First-principles data

crystal & case & method & remark & energy of the pre-reaction complex relative to the gas-phase molecule and the bare glass [eV] \\
\hline
amorphous HfSiO4 & reaction Si-O + NH3 → Si-NH2 + H-O of one molecule with one Si-O bond, at one 1.6 Å bond picked for a low transition state, with the attacked Si bonded to 4 O, and the leaving O to 2 Si at an angle of 130° to the bond & rev-vdW-DF2 on r²SCAN+rVV10 geometries & not checked against measurements; a learned potential made the glass; other bonds change too; the search is unsure in glasses with a metal & -1.10 \\
a-Al3O3N & reaction Al-O + H2 → Al-H + H-O of one molecule with one Al-O bond, at one 1.78 Å bond picked for a low product, with the attacked Al bonded to 4 O and 1 N, and the leaving O to 3 Al at angles of 131° and 134° to the bond & r²SCAN on r²SCAN+rVV10 geometries & not checked against measurements; a learned potential made the glass; the search is unsure in glasses with a metal & 0.83 \\
a-Al2SiO5 & reaction Si-O + H2 → Si-H + H-O of one molecule with one Si-O bond, attack at Si with 4 O nearest neighbors, breaking a typical 1.64 Å bond to O, which has 1 Si and 2 Al neighbors and bond angles of 128° and 132° with that bond & rev-vdW-DF2 on r²SCAN+rVV10 geometries & not checked against measurements; a learned potential made the glass; the search is unsure in glasses with a metal & 0.11 \\
a-ZrSiO4 & reaction Zr-O + NH3 → Zr-NH2 + H-O of one molecule with one Zr-O bond, at one 1.93 Å bond selected for low transition-state and product energies, attacked Zr coordinated by 7 O, leaving O by 2 Zr, Zr–O–Zr angle 116° & r²SCAN on r²SCAN+rVV10 geometries & not checked against measurements; a learned potential made the glass; other bonds change too; the search is unsure in glasses with a metal & -0.52 \\
amorphous SiBCN containing 8 atomic percent hydrogen (modeled as Si28B24N54C8H10) & reaction Si-C + CH3OH → Si-OCH3 + H-C of one molecule with one Si-C bond, one site picked for a low-lying TS, d(Si–C) = 1.93 Å, attacked Si bound to 3 N + 1 C, leaving C to 2 B + 2 Si, ∠Si–C–X = 95°, 112°, 129° & PBE0-D3(BJ) on r²SCAN+rVV10 geometries & not checked against measurements; the glass is a bond-switching model; this glass's gap and easiest reactions may be those of defects & -0.36 \\
a-Hf2Si2O5N2 & reaction Si-O + HCl → Si-Cl + H-O of one molecule with one Si-O bond, at one 1.6 Å bond picked for a low transition state and for a low product, with the attacked Si bonded to 3 O and 1 N, and the leaving O to 1 Si and 1 Hf at an angle of 137° to the bond & PBE0-D3(BJ) on r²SCAN+rVV10 geometries & not checked against measurements; a learned potential made the glass; the search is unsure in glasses with a metal & 0.14 \\
a-MgSiO3 & reaction Si-O + H2 → Si-H + H-O of one molecule with one Si-O bond, one reaction site chosen for a low transition state: 1.56 Å bond, attacked Si 4-fold coordinated by O, leaving O linked to 1 Si and 1 Mg at 144° from the bond & PBE0-D3(BJ) on r²SCAN+rVV10 geometries & not checked against measurements; a learned potential made the glass; the search is unsure in glasses with a metal & -0.16 \\
a-Ga2O3 & reaction Ga-O + H2 → Ga-H + H-O of one molecule with one Ga-O bond, single reaction site picked for a low TS: breaking bond 1.79 Å, first shell of attacked Ga 4 O, first shell of leaving O 2 Ga, angle at leaving atom 103° & PBE0-D3(BJ) on r²SCAN+rVV10 geometries & not checked against measurements; a learned potential made the glass; other bonds change too; the search is unsure in glasses with a metal; includes a lasting rearrangement of the glass & 0.16 \\
a-GeSe2 & reaction Ge-Se + NH3 → Ge-NH2 + H-Se of one molecule with one Ge-Se bond, a single typical 2.35 Å bond between the attacked Ge (bound to 4 Se) and the leaving Se (bound to 2 Ge, bond angle 107°) & PBE0-D3(BJ) on r²SCAN+rVV10 geometries & not checked against measurements; a learned potential made the glass & -0.16 \\
BPSG with an atomic ratio B:P:Si = 3:2:14 (modeled as Si28B6P4O75) & reaction B-O + H2S → B-SH + H-O of one molecule with one B-O bond, one typical site, d(B–O) = 1.35 Å, ∠B–O–Si = 142°, attacked B coordination 3 O, leaving O coordination 1 B + 1 Si & r²SCAN on r²SCAN+rVV10 geometries & not checked against measurements; the glass is a bond-switching model & 0.18 \\
borosilicate glass with four B to 15 Si (modelled as Si30B8O72) & reaction Si-O + HCl → Si-Cl + H-O of one molecule with one Si-O bond, at one 1.62 Å bond picked as typical, with the attacked Si bonded to 4 O, and the leaving O to 2 Si at an angle of 130° to the bond & PBE0-D3(BJ) on r²SCAN+rVV10 geometries & not checked against measurements; the glass is a bond-switching model & 0.67 \\
low-density a-SiO2 & reaction Si-O + HCl → Si-Cl + H-O of one molecule with one Si-O bond, a single 1.64 Å bond, picked for its low product energy, between the attacked Si (bound to 4 O) and the leaving O (bound to 2 Si, bond angle 134°) & r²SCAN+rVV10 & not checked against measurements; the glass is a bond-switching model & -0.29 \\
amorphous SiOCN containing 11 atomic percent hydrogen (modeled as Si40O40N18C10H14) & reaction Si-C + CH3OH → Si-OCH3 + H-C of one molecule with one Si-C bond, local geometry of one 1.91 Å bond selected for an energetically low transition state: target Si linked to 1 O and 3 C, outgoing C to 4 Si with back bonds at 106°, 107° and 122° to the reacting bond & r²SCAN on r²SCAN+rVV10 geometries & not checked against measurements; the glass is a bond-switching model & -0.26 \\
a-Y2O3 & reaction Y-O + NH3 → Y-NH2 + H-O of one molecule with one Y-O bond, at one representative 2.21 Å Y–O bond, attacked Y coordinated by 6 O, leaving O by 4 Y at 94°, 106° and 132° to that bond & PBE0-D3(BJ) on r²SCAN+rVV10 geometries & not checked against measurements; a learned potential made the glass; other bonds change too; the search is unsure in glasses with a metal; includes a lasting rearrangement of the glass & 0.86 \\
a-Ta3N5 & reaction Ta-N + CH3OH → Ta-OCH3 + H-N of one molecule with one Ta-N bond, for one 1.98 Å Ta–N bond chosen for its low-energy transition state, attacked Ta coordinated by 5 N, leaving N by 3 Ta, Ta–N–Ta angles 95° and 159° to that bond & PBE0-D3(BJ) on r²SCAN+rVV10 geometries & not checked against measurements; a learned potential made the glass; other bonds change too; the search is unsure in glasses with a metal & 0.27 \\
amorphous Zn2SiO4 & reaction Zn-O + H2 → Zn-H + H-O of one molecule with one Zn-O bond, at one 3.4 Å bond picked for a low transition state, with the attacked Zn bonded to 3 O, and the leaving O to 1 Si and 1 Zn at angles of 107° and 120° to the bond & PBE0-D3(BJ) on r²SCAN+rVV10 geometries & not checked against measurements; a learned potential made the glass; other bonds change too; the search is unsure in glasses with a metal; counted from a lower form of the glass & -0.11 \\
a-WO3 & reaction W-O + NH3 → W-NH2 + H-O of one molecule with one W-O bond, single reaction site picked for a low TS: breaking bond 1.94 Å, first shell of attacked W 5 O, first shell of leaving O 2 W, angle at leaving atom 105° & r²SCAN on r²SCAN+rVV10 geometries & not checked against measurements; a learned potential made the glass; other bonds change too; its cells are open ones, with large voids; the search is unsure in glasses with a metal; counted from a lower form of the glass & -1.62 \\
hydrogenated amorphous SiC with 42 atomic percent hydrogen (simulated as Si40C44H60) & reaction Si-H + HBr → Si-Br + H2 of one molecule with one Si-H bond, at one 1.49 Å Si–H bond selected for a low transition-state energy, attacked Si coordinated by 1 H and 3 C, leaving H by 1 Si & rev-vdW-DF2 on r²SCAN+rVV10 geometries & not checked against measurements; the glass is a bond-switching model & 0.04 \\
a-GeSe & reaction Ge-Se + NH3 → Ge-NH2 + H-Se of one molecule with one Ge-Se bond, for a representative 2.4 Å Ge–Se bond, attacked Ge coordinated by 2 Se and 2 Ge, leaving Se by 2 Ge, Ge–Se–Ge angle 96° & r²SCAN on r²SCAN+rVV10 geometries & not checked against measurements; a learned potential made the glass; other bonds change too & 0.11 \\
a-GeS2 & reaction Ge-S + NH3 → Ge-NH2 + H-S of one molecule with one Ge-S bond, a single 2.42 Å bond, picked for its low product energy, between the attacked Ge (bound to 2 S) and the leaving S (bound to 2 Ge, bond angle 89°) & r²SCAN+rVV10 & not checked against measurements; a learned potential made the glass; includes a lasting rearrangement of the glass & -0.59 \\
H12Si108 model of a-Si:H with 10% H & reaction Si-H + HCl → Si-Cl + H2 of one molecule with one Si-H bond, one typical site, bond length 1.5 Å, first shell of attacked Si: H 1.50 Å, Si 2.33 Å, Si 2.35 Å, Si 2.48 Å, first shell of leaving H: 1 Si & r²SCAN+rVV10 & not checked against measurements; a learned potential made the glass; some cells of the glass have a lower form & 0.78 \\
glassy phosphosilicate network of composition Si32P4O74 with 0.125 P atoms per Si & reaction P-O + H2S → P-SH + H-O of one molecule with one P-O bond, one typical site, d(P–O) = 1.56 Å, ∠P–O–Si = 153°, attacked P coordination 4 O, leaving O coordination 1 P + 1 Si & PBE0-D3(BJ) on r²SCAN+rVV10 geometries & not checked against measurements; the glass is a bond-switching model & 0.27 \\
a-InGaZnO4 & reaction In-O + NH3 → In-NH2 + H-O of one molecule with one In-O bond, one 2.12 Å bond, chosen for its low-lying saddle point, between the attacked In (bonded to 6 O) and the leaving O (bonded to 1 Zn and 2 In, at 116° and 138° to the bond) & r²SCAN+rVV10 & not checked against measurements; a learned potential made the glass; other bonds change too; the search is unsure in glasses with a metal & 0.26 \\
organosilicate glass (SiCOH) with CH2 as a quarter of its bridges (modelled as Si32C16O48H32) & reaction Si-O + CH3OH → Si-OCH3 + H-O of one molecule with one Si-O bond, at one 1.62 Å bond picked as typical, with the attacked Si bonded to 3 O and 1 C, and the leaving O to 2 Si at an angle of 133° to the bond & rev-vdW-DF2 on r²SCAN+rVV10 geometries & not checked against measurements; the glass is a bond-switching model & -0.66 \\
a-CaMgSi2O6 & reaction Si-O + HF → Si-F + H-O of one molecule with one Si-O bond, attack at Si with 4 O nearest neighbors, breaking a typical 1.67 Å bond to O, which has 2 Si and 1 Ca neighbors and bond angles of 88° and 111° with that bond & r²SCAN+rVV10 & not checked against measurements; a learned potential made the glass; other bonds change too; the search is unsure in glasses with a metal & -0.77 \\
amorphous Si52N56H16 (a model of Si-rich SiN:H at 13 at.% H concentration) & reaction Si-H + HBr → Si-Br + H2 of one molecule with one Si-H bond, at one 1.48 Å Si–H bond selected for a low transition-state energy, attacked Si coordinated by 1 H and 3 N, leaving H by 1 Si & r²SCAN on r²SCAN+rVV10 geometries & not checked against measurements; the glass is a bond-switching model & -0.06 \\
a-La2Si2O7 & reaction Si-O + NH3 → Si-NH2 + H-O of one molecule with one Si-O bond, for cleavage of an individual 1.62 Å Si–O bond chosen for a low-lying transition state, target Si bearing 4 O, departing O shared by 1 Si and 2 La at 85° and 125° to that bond & rev-vdW-DF2 on r²SCAN+rVV10 geometries & not checked against measurements; a learned potential made the glass; other bonds change too; the search is unsure in glasses with a metal & -0.99 \\
amorphous LaAlO3 & reaction Al-O + CH3OH → Al-OCH3 + H-O of one molecule with one Al-O bond, at one 1.75 Å bond picked as typical, with the attacked Al bonded to 4 O, and the leaving O to 2 Al and 2 La at angles of 85°, 121° and 126° to the bond & r²SCAN on r²SCAN+rVV10 geometries & not checked against measurements; a learned potential made the glass; other bonds change too; the search is unsure in glasses with a metal & 2.81 \\
a-Zr2Al2O7 & reaction Zr-O + H2 → Zr-H + H-O of one molecule with one Zr-O bond, one 2.12 Å bond, chosen for its low-lying saddle point, between the attacked Zr (bonded to 6 O) and the leaving O (bonded to 2 Al and 1 Zr, at 108° and 130° to the bond) & PBE0-D3(BJ) on r²SCAN+rVV10 geometries & not checked against measurements; a learned potential made the glass; the search is unsure in glasses with a metal & 0.27 \\
amorphous SiO2 with one OH group per six Si atoms (Si36O75H6 model) & reaction Si-O + CH3OH → Si-OCH3 + H-O of one molecule with one Si-O bond, a single 1.61 Å bond, picked for its low product energy, between the attacked Si (bound to 4 O) and the leaving O (bound to 2 Si, bond angle 141°) & r²SCAN on r²SCAN+rVV10 geometries & not checked against measurements; the glass is a bond-switching model & 0.06 \\
methyl-terminated OSG (SiCOH) with Me/Si = 1.0 (Si22C22O33H66 cell) & reaction Si-CH3 + HBr → Si-Br + CH4 of one molecule with one Si-CH3 bond, d(Si–C) = 1.84 Å for a single typical bond, Si–O = 1.62, 1.63, 1.63 Å and Si–C = 1.84 Å at the attacked Si, leaving C bound to 3 H and 1 Si at 111°, 111°, 111° to the bond & PBE0-D3(BJ) on r²SCAN+rVV10 geometries & not checked against measurements; the glass is a bond-switching model & -0.10 \\
sp²-hybridized amorphous BN & reaction B-N + HBr → B-Br + H-N of one molecule with one B-N bond, a single typical 1.48 Å bond between the attacked B (bound to 3 N) and the leaving N (bound to 3 B, angles to the bond 105° and 108°) & PBE0-D3(BJ) on r²SCAN+rVV10 geometries & not checked against measurements; the glass is a bond-switching model & -0.05 \\